HSE06 run on Bi3SbTe6 (R-3m), N_Te, ordered alloy, 3-fold Bi-coordinated 6c site, mean host bond length 3.07 Å finished: d_NN(N–Bi) at q = -1 = 2.23 angstrom, displacement of N from the lattice site in charge state -1 = 1.00 angstrom
r2SCAN+rVV10 run on paraguanajuatite (Bi2Se3), N_Se, 6c Wyckoff site, 3 Bi neighbors, mean distance 2.85 Å finished: d_NN(N–Bi) at q = -1 = 2.24 angstrom, displacement of N from the lattice site in charge state -1 = 0.73 angstrom